Computed values

cubic MnCu₂Ag (Fm3̄m, cubic), (331) surface plane by r2SCAN -> vacuum work function 4.32 eV
orthorhombic NaTa₃N₅ (Cmcm, orthorhombic), (100) surface plane by r2SCAN -> vacuum work function 2.59 eV
hexagonal Zr₅Pt₃ (P6₃/mcm, hexagonal), (0001) surface plane by r2SCAN -> vacuum work function 3.59 eV
orthorhombic Mg₅Rh₆Sb (Immm, orthorhombic), (123) surface plane by r2SCAN -> vacuum work function 4.31 eV
tetragonal TbTiSi (P4/nmm, tetragonal), (001) surface plane by r2SCAN -> vacuum work function 2.77 eV
Ni4Au2Si7 (C2/m), (20-1) surface, no spin by r2SCAN -> vacuum work function 4.94 eV
A15 Cr₃Ge, (211) surface plane, spin-restricted by PBEsol -> vacuum work function 4.50 eV
orthorhombic CaAu (Cmcm, orthorhombic), (010) surface plane by r2SCAN -> vacuum work function 2.62 eV
La12Ni6Pb (Im-3), (111) surface, no spin by r2SCAN -> vacuum work function 2.85 eV
trigonal BiCo₂O₆ (P3̄1m, trigonal), (21̄1̄2) surface plane by r2SCAN -> vacuum work function 6.59 eV
hexagonal Th₂NbB₆C₃ (P6/mmm, hexagonal), (101̄1) surface plane by PBEsol -> vacuum work function 3.20 eV
hexagonal Mo₄N₃ (P6₃/mmc, hexagonal), (101̄0) surface plane by r2SCAN -> vacuum work function 4.92 eV
triclinic MnAl₃ (P1̄, triclinic), (110) surface plane by r2SCAN -> vacuum work function 4.17 eV
tetragonal Zr₂Ga (I4/mcm, tetragonal), (111) surface plane by r2SCAN -> vacuum work function 3.80 eV
tetragonal TiGeSb (P4/nmm, tetragonal), (113) surface plane by r2SCAN -> vacuum work function 4.59 eV
rhombohedral Fe₆Zn (R3̄m, rhombohedral), (022̄7) surface plane by r2SCAN -> vacuum work function 3.77 eV
cubic MnFeCo₂ (Fm3̄m, cubic), (210) surface plane by r2SCAN -> vacuum work function 4.12 eV
hexagonal HfPdAs (P6̄2m, hexagonal), (303̄2) surface plane by r2SCAN -> vacuum work function 4.09 eV
cubic Mn₁₇Fe₁₂ (I4̄3m, cubic), (110) surface plane by r2SCAN -> vacuum work function 4.13 eV
L12 VPt₃, (211) surface plane by r2SCAN -> vacuum work function 4.92 eV
orthorhombic Ta₃Nb₂B₆ (Amm2, orthorhombic), (110) surface plane by r2SCAN -> vacuum work function 4.25 eV
rhombohedral CoMnN₂ (R3̄m, rhombohedral), (112̄3) surface plane by r2SCAN -> vacuum work function 5.19 eV
L21 Co₂CrAl, (331) surface plane by r2SCAN -> vacuum work function 4.29 eV
orthorhombic TmMn₄Si₂ (Cmmm, orthorhombic), (061) surface plane by r2SCAN -> vacuum work function 3.84 eV
cubic LaTiO₃, (110) surface plane by r2SCAN -> vacuum work function 2.80 eV
orthorhombic MgNiGe (Pnma, orthorhombic), (100) surface plane, spin-restricted by r2SCAN -> vacuum work function 3.29 eV
cubic Y₃Ir₄Ge₁₃ (Pm3̄n, cubic), (211) surface plane by r2SCAN -> vacuum work function 4.32 eV
orthorhombic Ti₂Pd₃ (Cmcm, orthorhombic), (010) surface plane by r2SCAN -> vacuum work function 4.38 eV
tetragonal Nb₃B₂ (P4/mbm, tetragonal), (201) surface plane by r2SCAN -> vacuum work function 4.20 eV [experiment: Nb3B2 (P4/mbm): work function = 3.3 eV (thermionic emission)]
rhombohedral GdNi₃ (R3̄m, rhombohedral), (0001) surface plane by r2SCAN -> vacuum work function 3.05 eV
MnIr4 (I4/m), (121) surface by PBEsol -> vacuum work function 5.41 eV
MAB phase Mn₂AlB₂, (101) surface plane by r2SCAN -> vacuum work function 4.75 eV